We ran DFT-r2SCAN on Ba2CaB2S6 [#12] (remark: doubtful) and found that its hole effective mass (harmonic mean over directions) is 0.730 m0. We ran vdW-DF3-opt1 on TlAg3Al2F10 [#25] (remark: doubtful) and found that its hole effective mass (harmonic mean over directions) is 2.564 m0. When Li3Lu3Se5S [#8] is calculated with DFT-PBEsol, the hole effective mass (harmonic mean over directions) is 0.628 m0, the polycrystalline shear modulus in the Voigt-Reuss-Hill approximation is 31.66 GPa, the polycrystalline Young's modulus (Hill) is 77.91 GPa, the maximum zone-centre vibrational frequency of the computational cell is 268.4 cm⁻¹, the enthalpy of mixing ΔH_mix from the R-3m end members LiLuS2 and LiLuSe2 is 3.196 meV atom⁻¹ and the νH is 0.230. We ran DFT-r2SCAN on Rb2AgRhCl6 [P-3m1] and found that its hole effective mass (harmonic mean over directions) is 2.442 m0. When InGa4As4Sb [#8] is calculated with DFT-r2SCAN, the hole effective mass (harmonic mean over directions) is 0.073 m0. When NaAgZnCdIn2S6 [#6] is calculated with DFT-r2SCAN, the hole effective mass (harmonic mean over directions) is 0.637 m0 and the enthalpy of mixing ΔH_mix from the Pm end members NaAgCd2In2S6 and NaAgZn2In2S6 is 1.741 meV atom⁻¹. When LiH2N [C2/c] is calculated with GLLB-SC, the hole effective mass (harmonic mean over directions) is 1.573 m0. When a sheet of Te2Se [P63mc] (1 layer) is calculated with TASK, the hole effective mass (harmonic mean over directions) is 0.632 m0. We ran HSEsol on ordered BaSe0.25Te0.75 [#65] and found that its hole effective mass (harmonic mean over directions) is 0.416 m0. We ran DFT (LDA) on Al5P2Sb3 [R3m] (remark: doubtful: the gap is so narrow that the bands may be inverted) and found that its hole effective mass (harmonic mean over directions) is 0.219 m0. When Ca4SnGeTe6 [#12] is calculated with DFT-r2SCAN, the hole effective mass (harmonic mean over directions) is 0.307 m0, the polycrystalline shear modulus in the Voigt-Reuss-Hill approximation is 26.49 GPa, the polycrystalline Young's modulus (Hill) is 65.67 GPa, the νH is 0.239, the longitudinal acoustic velocity (polycrystalline average) is 3.986 km/s and the shear sound speed (polycrystalline) is 2.333 km/s. We ran MS2 on Cs5AuO2Te [#123] (remark: doubtful) and found that its hole effective mass (harmonic mean over directions) is 1.935 m0. We ran vdW-DF2 on KLaHfZrO6 [#8] (remark: doubtful) and found that its hole effective mass (harmonic mean over directions) is 3.073 m0. When Ag2InBS4 [#82] is calculated with r²SCAN+D4, the hole effective mass (harmonic mean over directions) is 0.770 m0. We ran DFT-PBEsol on K2NaLiTe2 [#115] (remark: doubtful) and found that its hole effective mass (harmonic mean over directions) is 0.652 m0. We ran rev-vdW-DF2 on ScSbSe3 [#160] and found that its hole effective mass (harmonic mean over directions) is 0.598 m0, its polycrystalline shear modulus in the Voigt-Reuss-Hill approximation is 23.17 GPa, its polycrystalline Young's modulus (Hill) is 57.60 GPa, its single-crystal elastic constant C11 is 87.51 GPa and its single-crystal elastic constant C12 is 25.84 GPa.